First-principles data

In4Bi3SbS12 (space group Pm, no. 6)
functional: r²SCAN+D3(BJ)-ATM
mean electron effective mass: 0.41 electron masses

Pb3Sn2SeTe4 (space group I4mm, no. 107)
functional: HSE06
mean electron effective mass: 0.31 electron masses

YScCu2Te4 (space group P2/m, no. 10)
functional: r²SCAN+D3(BJ)-ATM
mean electron effective mass: 0.32 electron masses

Sr6Al4As5P3 (space group P1)
functional: r²SCAN+D3(BJ)-ATM
mean electron effective mass: 0.69 electron masses

La2InFeO6 (space group R-3)
functional: r2SCAN
remark: not the ground state; doubtful
mean electron effective mass: 4.10 electron masses

CsLi2TeCl (space group I4mm)
functional: LDA
remark: doubtful
mean electron effective mass: 0.40 electron masses

Cs2KAlH6 (space group Fm-3m, no. 225)
functional: PBEsol
mean electron effective mass: 0.37 electron masses

Zn2SiGeSb4 (space group I-4, no. 82)
functional: r2SCAN
mean electron effective mass: 0.14 electron masses

Mg7S3SeTe3 (space group R3m)
functional: HSE06
mean electron effective mass: 0.25 electron masses

Sr2SF2 (space group P-3m1, no. 164)
functional: AM05
mean electron effective mass: 0.47 electron masses

In2Al4P3As3 (space group P3m1, no. 156)
functional: LDA
mean electron effective mass: 0.32 electron masses

LiLaNBr (space group R3m)
functional: r2SCAN
mean electron effective mass: 0.45 electron masses

Na2CdHfSe2Te2 (space group Fmm2)
functional: r2SCAN
remark: doubtful
mean electron effective mass: 0.48 electron masses

AgCuMgSiSe4 (space group I-4, no. 82)
functional: HSE06
mean electron effective mass: 0.17 electron masses

Mg2MnI6 (space group C2/m, no. 12)
functional: rVV10
remark: doubtful
mean electron effective mass: 1.52 electron masses

Al3GaTiO8 (space group Cm, no. 8)
functional: PBEsol
remark: doubtful
mean electron effective mass: 1.97 electron masses

LuAuOSe (space group Cmme, no. 67)
functional: HSE06
mean electron effective mass: 0.80 electron masses

Sr2MnPbTe4 (space group P2/m, no. 10)
functional: r2SCAN
remark: doubtful
mean electron effective mass: 0.57 electron masses

BaSnN2 (space group I-42d, no. 122)
functional: PBEsol+D3(BJ)-ATM
mean electron effective mass: 0.29 electron masses

BaSr3Mg2AsP3 (space group Cm, no. 8)
functional: r2SCAN
mean electron effective mass: 0.43 electron masses

Tl3GaO4Cl4 (space group Fmm2)
functional: rVV10
mean electron effective mass: 0.21 electron masses

Sc3In3AlN7 (space group R3m, no. 160)
functional: LDA
mean electron effective mass: 0.42 electron masses

AlInV2O8 (space group C2/m)
functional: AM05
remark: doubtful
mean electron effective mass: 3.76 electron masses

SrNiSeO6 (space group P312, no. 149)
functional: PBEsol
mean electron effective mass: 2.00 electron masses

HgPtCl6 (space group C2/m, no. 12)
functional: LDA
mean electron effective mass: 0.94 electron masses

CsNa2Sb (space group R3m)
functional: revTPSS
mean electron effective mass: 0.12 electron masses

K2TlAsF6 (space group R3, no. 146)
functional: PBEsol
mean electron effective mass: 0.90 electron masses

Sc2AlN3 (space group Pmmm)
functional: LDA
remark: doubtful: the gap is so narrow that the bands may be inverted
mean electron effective mass: 0.17 electron masses

ZnCdGeSe4 (space group I-4, no. 82)
functional: PBEsol
mean electron effective mass: 0.16 electron masses

Zn2Al2Se5 (space group P-3m1, no. 164)
functional: rVV10
mean electron effective mass: 0.28 electron masses

NaIrSe2 (space group P-3m1, no. 164)
functional: GAM
mean electron effective mass: 0.30 electron masses

BaSr2As2 (space group P-3m1, no. 164)
functional: LDA
mean electron effective mass: 0.63 electron masses